Simulation summary

formula & space group & system & theory & remark & result \\
\hline
indium antimonide(010) surface & Pmmn & t$_{film}$ = 6.1 Å & WC & doubtful: it includes the strain energy of another functional's geometry & surface energy per unit area 0.40 J m-2 \\
Al$_3$PSb$_2$ & I$\bar{4}$m2 & phosphorus-site selenium (SeP), 1 of 5 replaced & PBE+D3 & doubtful & total spin moment m$_s$ of the cell 0.000 μB; maximum local spin moment 0.000 μB \\